DFT results

| formula | space group | case | method | isomer shift at Ru nuclei with respect to a metallic Ru absorber [mm/s] | signed quadrupole coupling constant (QCC) of Ru [mm/s] | main component Vzz of the EFG tensor at Ru [×10²¹ V/m²] | ηQ(Ru) |
|---|---|---|---|---|---|---|---|
| ZrRu2RhB (zirconium ruthenium rhodium boride) | #123 | 99Ru Mössbauer spectrum | DFT (r2SCAN) | -0.22 | -0.52 | -6.73 | 0.86 |
| Ru2CuZn9 | P4/mmm | 99Ru Mössbauer spectrum | DFT (r2SCAN) | -0.68 | -0.31 | -3.96 | 0.00 |
| YRu2RhB (yttrium ruthenium rhodium boride) | #123 | 99Ru Mössbauer spectrum | DFT (r2SCAN) | -0.27 | -0.79 | -10.2 | 0.29 |
| NaBa3Ru2O9 (sodium barium ruthenium oxide) | #194 | 99Ru Mössbauer spectrum | DFT (r2SCAN) | 0.21 | -0.42 | -5.36 | 0.00 |
| intermetallic LiRuSn4 | #140 | 99Ru Mössbauer spectrum | DFT (r2SCAN) | -0.60 | 0.14 | 1.81 | 0.00 |
| NaCu2RuCl8 | P-1 | 99Ru Mössbauer spectrum | r2SCAN+rVV10 | -0.41 | 0.94 | 12.2 | 0.46 |
| Sc4Ni2RuGa | R-3m | 99Ru Mössbauer spectrum | DFT (r2SCAN) | 0.09 | 0.11 | 1.38 | 0.00 |
| SrRuRhSb2 (strontium ruthenium rhodium antimonide) | #119 | 99Ru Mössbauer spectrum | DFT (r2SCAN) | -0.67 | -0.23 | -2.97 | 0.00 |
| RbKRuCl6 (rubidium potassium ruthenium chloride) | #149 | 99Ru Mössbauer spectrum | r2SCAN+rVV10 | -0.39 | 1.67 | 21.6 | 0.01 |
| 12H-Na2Ba6Ru2V2O17 | - | 99Ru Mössbauer spectrum | DFT (r2SCAN) | 0.09 | -0.11 | -1.39 | 0.04 |
| Mg2Ru2SnGe (magnesium ruthenium tin germanide) | #99 | 99Ru Mössbauer spectrum | DFT (r2SCAN) | -0.50 | 0.41 | 5.24 | 0.00 |
| La5RuGe2 | Pbam | 99Ru Mössbauer spectrum | DFT (r2SCAN) | 0.30 | 1.07 | 13.8 | 0.60 |
| Mg3Ru3Ge2Si | #189 | 99Ru Mössbauer spectrum | DFT (r2SCAN) | -0.49 | 0.40 | 5.19 | 0.07 |
| intermetallic ZrRuRhZn | #47 | 99Ru Mössbauer spectrum | DFT (r2SCAN) | -0.35 | -0.69 | -8.87 | 0.15 |
| RuSb4 | C2/c | 99Ru Mössbauer spectrum | r2SCAN+rVV10 | -0.52 | 0.24 | 3.04 | 0.10 |
| Ba2Ru2As2N | C2/m | 99Ru Mössbauer spectrum | DFT (r2SCAN) | -0.34 | 0.18 | 2.32 | 0.24 |